Calculated properties

- C5H6ClN3 (space group P21/c): HSE06 calculated energy band gap 4.27 eV
- Al(C4O4)(OH)·3H2O (space group P-1): r²SCAN+rVV10 volume 9.0 Å3/atom